Q: What does r²SCAN give for monoclinic zinc diarsenide?
A: The shear modulus is 35 GPa and the Young's modulus is 89 GPa.

Q: What does r²SCAN+rVV10 give for Pd3P2Se6S2 (P-3m1)?
A: The shear modulus is 10 GPa and the Young's modulus is 25 GPa.

Q: What does GGA-PBEsol give for Ga2GeSi5As2 (R-3m)?
A: The shear modulus is 51 GPa and the Young's modulus is 126 GPa.

Q: What does r²SCAN give for rocksalt silver chloride (Fm-3m)?
A: The shear modulus is 8 GPa and the Young's modulus is 24 GPa.
In the lab, AgCl (Fm-3m) shows a shear modulus of 8.1 GPa (rocksalt) and a Young's modulus of 20 GPa.

Task: estimate the r²SCAN result for La5Bi2O12 (C2/m).
Answer: shear modulus 47 GPa and Young's modulus 124 GPa

Task: estimate the r²SCAN+rVV10 result for TcGa2Sn (P4_2/mnm).
Answer: shear modulus 62 GPa and Young's modulus 158 GPa

Task: estimate the r²SCAN+rVV10 result for Mo2SiTeSe5 (P2).
Answer: shear modulus 13 GPa and Young's modulus 33 GPa

Q: What does r²SCAN+rVV10 give for PdO2 (Pbcn)?
A: The shear modulus is 95 GPa and the Young's modulus is 250 GPa.

Task: estimate the r²SCAN+rVV10 result for CdTe (Pm-3n).
Answer: shear modulus 7 GPa and Young's modulus 20 GPa
Experimentally, CdTe (F-43m) has a shear modulus of 14.2 GPa. Experimentally, CdTe (cubic, F-43m) has a Young's modulus of 36.52 GPa.

Task: estimate the r²SCAN result for Li2ZnSeS (R3m).
Answer: shear modulus 18.3 GPa and Young's modulus 47.7 GPa

Q: What does r²SCAN+U give for samarium vanadate (P2_1/c)?
A: The shear modulus is 48 GPa and the Young's modulus is 126 GPa.

Q: What does r²SCAN give for Zr2Te (Pnma)?
A: The shear modulus is 53 GPa and the Young's modulus is 137 GPa.

Q: What does r²SCAN give for ScHf2ZrOs4 (I4/mmm)?
A: The shear modulus is 117 GPa and the Young's modulus is 298 GPa.

Task: estimate the r²SCAN result for ScGaO3 (R3m).
Answer: shear modulus 84 GPa and Young's modulus 222 GPa

Task: estimate the r²SCAN result for Hg3Zn3Se2S4 (P-4m2).
Answer: shear modulus 21 GPa and Young's modulus 57 GPa

Q: What does GGA-PBEsol give for ordered PdSb0.25As0.75 (P-6m2)?
A: The shear modulus is 25 GPa and the Young's modulus is 70 GPa.

Q: What does r²SCAN give for BaMo3S3 (P6_3/m)?
A: The shear modulus is 34 GPa and the Young's modulus is 88 GPa.

Q: What does r²SCAN+rVV10 give for MgBe4Te4S (P3m1)?
A: The shear modulus is 34 GPa and the Young's modulus is 87 GPa.

Q: What does r²SCAN give for chromium phosphide (P-6m2)?
A: The shear modulus is 141 GPa and the Young's modulus is 346 GPa.

Q: What does r²SCAN give for Na6MgCl8 (Fm-3m)?
A: The shear modulus is 15 GPa and the Young's modulus is 37 GPa.

Task: estimate the GGA-PBEsol result for silica (R32).
Answer: shear modulus 26 GPa and Young's modulus 70 GPa
As measured, SiO2 (amorphous) has a shear modulus of 31.1 GPa. As measured, SiO2 (amorphous, vitreous silica) has a Young's modulus of 75 GPa.

Q: What does r²SCAN+U give for Tl3MoF6 (P21/c)?
A: The shear modulus is 7 GPa and the Young's modulus is 20 GPa.

Task: estimate the r²SCAN result for Na3MgP (P4/nmm).
Answer: shear modulus 10 GPa and Young's modulus 26 GPa

Q: What does GGA-PBEsol give for ThRu4As10P2 (C2/m)?
A: The shear modulus is 97 GPa and the Young's modulus is 239 GPa.

Task: estimate the r²SCAN+U result for MnRh2O4 (Fd-3m).
Answer: shear modulus 51 GPa and Young's modulus 139 GPa

Q: What does r²SCAN+U give for LiTl2MoF6 (Fm-3m)?
A: The shear modulus is 18 GPa and the Young's modulus is 49 GPa.

Q: What does r²SCAN give for TiV4MoSi2 (P-4m2)?
A: The shear modulus is 85 GPa and the Young's modulus is 225 GPa.

Q: What does r²SCAN+rVV10 give for ordered GeSb0.5As1.5 (P3m1)?
A: The shear modulus is 18 GPa and the Young's modulus is 44 GPa.

Q: What does r²SCAN+rVV10 give for BaSr2SnS4 (Cm)?
A: The shear modulus is 21 GPa and the Young's modulus is 55 GPa.

Q: What does r²SCAN give for La3NiRh2P3 (P63/mmc)?
A: The shear modulus is 41 GPa and the Young's modulus is 110 GPa.

Q: What does r²SCAN give for Ni2Ga2Al (P-3m1)?
A: The shear modulus is 83 GPa and the Young's modulus is 209 GPa.

Q: What does r²SCAN+rVV10 give for Nb2O3F3 (C2/c)?
A: The shear modulus is 66 GPa and the Young's modulus is 173 GPa.